Computed values

CH2C adspecies on the Si-terminated (011) surface of PtSi (cell axes b < a < c) by optB88-vdW//rev-vdW-DF2 (remark: the same calculation in rev-vdW-DF2 missed its lab check; the surface itself rearranges) -> formation energy (reference species: CH4(g), H2(g)) 2.97 eV